DFT results

Crystal; Symmetry; System; Functional; Remark; Result
GeSiO4; Fdd2; +1.5% uniaxial strain along [001]; DFT (r2SCAN); -; "longest distance from Si to its first shell of neighbours 1.627 Å; mean transverse strain -0.632 %"
orthorhombic HgMg3S3Se; Amm2; -; DFT (PBEsol); -; formation energy -1.07 eV per atom
ZrNbSnS6; P3m1; -; r2SCAN+rVV10; -; volume 21.7 Å³ per atom
cubic CuInPdZr; F-43m; -; TPSS; -; computed band gap 0.00 eV
tetragonal Ba3PbS4; P4/mmm; -; PET-OMat-S (machine-learned potential); -; "shear modulus (Hill average) 24.41 GPa; Young's modulus (Hill average) 61.46 GPa; elastic constant C11 73.56 GPa; elastic constant C12 38.20 GPa; elastic constant C13 16.41 GPa; elastic constant C33 93.54 GPa"
cubic Y2Si2O7 (yttrium pyrosilicate); Fd-3m; under uniaxial strain of +0.5% in the [110] direction; DFT (r2SCAN); doubtful; hole mass (harmonic mean over directions) 1.495 m_e
tetragonal Al2RhV5; P-4m2; -; DFT (r2SCAN); -; "reflectance at 589 nm 60.90 %; refractive index at 589 nm 3.417; extinction coefficient at 589 nm 3.930; refractive index at 193 nm 1.184; extinction coefficient at 193 nm 2.041"
orthorhombic As2Ni4P2PdRh3; Amm2; -; DFT (PBEsol); -; "density of states within about 0.4 eV of the Fermi level 0.365 states/eV per atom; energy relative to the I4mm order -1.976 meV/atom"
tetragonal Au3Y4Zn; P4/mmm; -; DFT (PBEsol); -; "elastic constant C33 126.7 GPa; elastic constant C44 39.53 GPa; Poisson's ratio (Hill average) 0.322; longitudinal speed of sound in a polycrystal 3.758 km/s; transverse speed of sound in a polycrystal 1.925 km/s; elastic Debye temperature 228.4 K"
tetragonal CuDy2O4; I4/mmm; -; DFT (PBEsol); -; net magnetic moment 1.45 μB per atom
triclinic K2SSe3SrZn2; P1; ordered, space group P1, 44% unlike pairs; PBEsol+D3; doubtful: it includes the strain energy of another functional's geometry; energy relative to the Cm order -10.79 meV/atom
rhombohedral CHf2Pb2; R-3m; -; DFT (r2SCAN); -; volume 21.3 Å³ per atom
monoclinic Al4AsGa2P5; Cm; -; DFT (r2SCAN); doubtful; mean electron effective mass 0.33 electron masses
cubic AlNi2Ti; Fm-3m; (001) biaxial strain, ε = -0.8%; DFT (r2SCAN); -; "density of states within about 0.2 eV of the Fermi level 0.809 states/eV per atom; mean Fermi velocity 3.143 10⁵ m/s; energy relative to the unstrained cell 1.208 meV/atom; mean in-plane stress, positive in tension -1.602 GPa"
orthorhombic Ga4HfLuNi2; Amm2; -; PBEsol+DMFT; -; "largest lasting moment of a d shell in the paramagnet 0.014 μB; largest instantaneous moment of a d shell 1.011 μB; mass enhancement of the quasiparticles 1.077"
orthorhombic Al2CuIr; Cmme; uniaxially strained by -2.4% along [010], zero transverse strain; DFT-LDA; -; density of states within about 0.2 eV of the Fermi level 0.087 states/eV per atom
monoclinic FeTe3; P2_1/m; -; hybrid DFT (HSE06); -; density of states within about 0.2 eV of the Fermi level 0.305 states/eV per atom
orthorhombic AcNaPb2S4; Cccm; -; DFT (PBEsol); -; energy relative to the I4/mmm order 22.16 meV/atom
MoFeIrGe; F-43m; -; rev-vdW-DF2; not the ground state; "density of states within about 0.2 eV of the Fermi level 1.148 states/eV per atom; mean Fermi velocity 2.081 10⁵ m/s; spin polarisation near the Fermi level -16.93 %; largest spin moment on one atom 2.192 μB"
TaW3Ir2; Cmmm; -; DFT (PBEsol); doubtful: it relaxed to a cell whose proportions differ from the given one's by over 8%; bulk modulus 320 GPa
B4N2PAs; P3m1; -; hybrid DFT (HSE06); doubtful; computed smallest direct gap 0.628 eV
Ru4Co2PtNi; Amm2; -; DFT (r2SCAN); -; bulk modulus 262 GPa
trigonal CGa2GeHf4; P-3m1; -; DFT (r2SCAN); -; density of states within about 0.2 eV of the Fermi level 0.576 states/eV per atom
triclinic C10H15N3O8; P1; -; rev-vdW-DF2; -; computed band gap 4.34 eV
monoclinic Br2C4F6Te; C2/c; -; SG4; doubtful: it includes the strain energy of another functional's geometry; formation energy -0.73 eV per atom
trigonal CNb2STe; P3m1; -; HSE06+D3(BJ); -; computed band gap 0.00 eV
C4H3BrN2; P21/c; at 6 GPa; HSE06+D3(BJ); -; computed smallest direct gap 4.122 eV
cubic Ag7Co; Fm-3m; in the CoPd7 lattice; PBEsol+DMFT; -; "largest lasting moment of a d shell in the paramagnet 1.729 μB; largest instantaneous moment of a d shell 1.882 μB; mass enhancement of the quasiparticles 5.552"
cubic FeGaIrPd; F-43m; -; optB88-vdW; doubtful: it includes the strain energy of another functional's geometry; formation energy -0.23 eV per atom
La2RhPdB2N2; C2; -; PET-OMat-S (machine-learned potential); -; "transverse speed of sound in a polycrystal 2.850 km/s; elastic Debye temperature 390.3 K"
monoclinic HfN4VZr2; C2; spin-polarized, FM; OFR2; -; net magnetic moment 0.24 μB per atom
monoclinic AgAuTa3; Cm; -; EAM (force field); doubtful: it relaxed to a cell whose proportions differ from the given one's by over 8%; "shear modulus (Hill average) 45.11 GPa; Young's modulus (Hill average) 122.9 GPa; highest zone-centre vibration of the computed cell 157.1 cm⁻¹; energy relative to the I4mm order -1.218 meV/atom; Poisson's ratio (Hill average) 0.362; longitudinal speed of sound in a polycrystal 3.675 km/s"